Compound & Method & Remark & Further energy gain over its best ordinary site (at a site where it displaces an atom of the sheet, at coarser settings) [eV] \\
\hline
one carbon atom on defect-free free-standing single-layer hexagonal BN & r2SCAN+rVV10 & not checked against measurements & 0.42 \\